Calculated properties

According to r2SCAN+rVV10, LaPdSb$_3$ (Pbcm) has a real part ε$_1$ of the complex permittivity for 633 nm light of -1.2 and an imaginary dielectric function ε$_2$(633 nm) of 18.
According to DFT-r2SCAN, Ca$_{11}$Fe$_2$N$_{10}$ (Cm) has a magnetic moment per atom of 0.00 μ_B/atom.